Calculated properties

rhombohedral Li$_{2}$Th(CN$_{2}$)$_{3}$ [R$\bar{3}$c] by r²SCAN -> highest Γ-point phonon frequency without LO–TO splitting 2238 1/cm, Raman efficiency of the most intense line between 120 and 400 cm⁻¹ 336.7 10⁻⁹ per cm and steradian, differential Raman cross-section per unit volume summed over all non-LO lines between 120 and 400 cm⁻¹ 847.7 10⁻⁹ per cm and steradian, area of the most intense Raman band in the 120–400 cm⁻¹ range as a percentage of the full-spectrum area 27 %
Cs2KInCl6 [C2/m] by r²SCAN -> highest Γ-point phonon frequency without LO–TO splitting 287 1/cm, wavenumber of the most intense Raman band in the 120–400 cm⁻¹ region 287 1/cm, Raman efficiency of the most intense line between 120 and 400 cm⁻¹ 80.7 10⁻⁹ per cm and steradian, differential Raman cross-section per unit volume summed over all non-LO lines between 120 and 400 cm⁻¹ 149.3 10⁻⁹ per cm and steradian, area of the most intense Raman band in the 120–400 cm⁻¹ range as a percentage of the full-spectrum area 54 %
tetragonal CsCaP [P4/nmm] by r2SCAN+rVV10 -> highest Γ-point phonon frequency without LO–TO splitting 251 1/cm, ν (strongest Raman line) 70 1/cm, differential Raman cross-section per unit volume of the most intense peak above 50 cm⁻¹ 603.7 10⁻⁹ per cm and steradian, total Raman efficiency S$_{tot}$ for shifts above 50 cm⁻¹ without LO lines 1142.1 10⁻⁹ per cm and steradian, area fraction of the most intense Raman band among all bands above 50 cm⁻¹ (excluding longitudinal modes) 53 %
tetragonal RbPb$_{2}$Cl$_{5}$ [I4/mcm] by r2SCAN+rVV10 -> highest Γ-point phonon frequency without LO–TO splitting 220 1/cm, wavenumber of the most intense Raman band in the 120–400 cm⁻¹ region 207 1/cm, Raman efficiency of the most intense line between 120 and 400 cm⁻¹ 366.8 10⁻⁹ per cm and steradian, differential Raman cross-section per unit volume summed over all non-LO lines between 120 and 400 cm⁻¹ 534.9 10⁻⁹ per cm and steradian, area of the most intense Raman band in the 120–400 cm⁻¹ range as a percentage of the full-spectrum area 41 %